Computed values

According to HSE06 ΔSCF on r2SCAN+rVV10 geometries, a Si atom (in ClH2Si; bonded to 2 H and Cl, and to N of the surface) of reacted SiH2Cl2 (split into ClH2Si (on N and Si) and Cl (on Si)) on clean β-Si3N4(0001) slab (adsorbed at a surface density of 0.67 × 10¹⁴ per cm²) (remark: not checked against measurements; the surface is metastable, as it has a lower form; other products may be lower) has a Si 2p3/2 binding energy minus that of Si coordinated by 2 H and 2 Cl in gas-phase SiH2Cl2 of -1.05 eV.